a-In-Hf-Zn-O (In:Hf:Zn = 3:1:2) containing an H_i defect / HSE06 (relaxed in HSE06) (remark: a learned potential made the glass; not checked against measurements; some of its traps are shallow in r2SCAN, and may ionise in a larger cell) / standard deviation over sites of the energy as a hydroxyl beside two trapped electrons less that as a hydride (charge -1): 0.31 eV
(101) facet of SiO<sub>2</sub> in the α-cristobalite phase capped with 4.9 OCH<sub>3</sub> per nm², O atom (in HO2; bonded to H and O; donating an H bond to O) of reacted O2 (turned into HO2 (with H from the slab, on C)), coverage = 0.61/nm2 / r²SCAN ΔSCF on r²SCAN+rVV10 geometries (remark: not checked against measurements; other products may be lower) / initial-state part of the O 1s shift (relative to O bonded to 2 H in gaseous H2O): 0.85 eV
amorphous InZnO_x (In/Zn = 1/1), In atom (bonded to 6 O; 3.84 Å from the defect) at an O vacancy with one H 2.0 Å away (charge -1; as H on metal; the missing O was bonded to 3 In and 1 Zn; the metals nearest to the vacant site are Zn at 1.5 Å, In at 2.0 Å, In at 2.3 Å, In at 2.8 Å and In at 3.0 Å) / r2SCAN (remark: such values missed their lab check, which had only other elements; a learned potential made the glass; it may ionize in a larger cell; metals trap two of the electrons, and in HSE06 such forms are almost never as stable as charge +1) / quadrupole coupling C_Q of ¹¹⁵In: 242 MHz / field-gradient asymmetry η: 0.58
Mg<sub>3</sub>CdTe<sub>4</sub> (P-43m, #215), N-on-Te substitution (N<sub>Te</sub>), chemically ordered alloy / HSE06 / distance from the N atom to its nearest neighbour, Mg (charge 0): 2.05 Å / displacement of the N atom from the lattice site (charge 0): 0.66 Å / distance from the N atom to its nearest neighbour, Mg (charge -1): 2.04 Å / displacement of the N atom from the lattice site (charge -1): 0.08 Å